Simulation summary

| Crystal | Space group | Case | Functional | Remark | Surface energy σ [J/m²] |
|---|---|---|---|---|---|
| N$_{2}$TiVW$_{2}$(100) slab | #44 | film thickness 4.2 Å | PET-OMAD-S (machine-learned potential) | - | 1.86 |
| Cd$_{2}$SSe(11-20) slab | #156 | film thickness 8.6 Å | GGA-PBEsol | doubtful: it includes the strain energy of another functional's geometry | 0.32 |